Calculated properties

- Mo1 Si1 V6 (space group Pm-3): PBEsol density of states within about 0.4 eV of the Fermi level 0.965 states/eV per atom
- Co3 Ti1 (space group R-3m), (0001) face, 12.3 Å thin film: r2SCAN (remark: doubtful) net magnetic moment 0.7 μB per atom